OFR2 predicts that a neutral Ag-on-In antisite defect (AgIn) in Ag₆InSb (Pmm2) (supercell size: 32 atoms) has a DOS within ~0.4 eV of EF of 0.284 states/eV per atom.
HISS gives a neutral missing Ta atom (VTa) (site 2 of 2) in Ta₅Nb₃C₈ (P4/mmm) (supercell size: 32 atoms) a DOS within ~0.4 eV of EF of 0.247 states/eV per atom.